{"formula": "In2Mg3Li3", "sg": "R3m, no. 160", "xc": "r2SCAN", "Im ε_inter at ħω = 0.5 eV": 43, "Im ε_inter at ħω = 0.75 eV": 11, "Im ε_inter at ħω = 1 eV": 4.8, "Im ε_inter at ħω = 1.25 eV": 3.9, "Im ε_inter at ħω = 1.5 eV": 5.5, "Im ε_inter at ħω = 2 eV": 42}